Calculated properties

According to r2SCAN+rVV10, CsK2InP2 (cesium potassium indium phosphide) (Ibam, orthorhombic) has an electron DOS mass mde of 0.22 m_0, an effective conduction band density of states (300 K) of 2.6e+18 cm⁻³, an energy distance from the lowest conduction band to the next of 1.33 eV, a mh* of 2.5 m_0, a DOS effective mass m*_DOS (holes) of 3.4 m_0 and an effective valence band density of states (300 K) of 1.6e+20 cm⁻³.
At the r2SCAN+U+rVV10 level, Cs2AgCrCl6 (cesium silver chromium chloride) (P-3m1, trigonal) shows an electron DOS mass mde of 7.9 m_0, an effective conduction band density of states (300 K) of 5.6e+20 cm⁻³, an energy offset of the next same-spin conduction band of 0.04 eV, a mh* of 14 m_0, a DOS effective mass m*_DOS (holes) of 17 m_0 and an effective valence band density of states (300 K) of 1.8e+21 cm⁻³.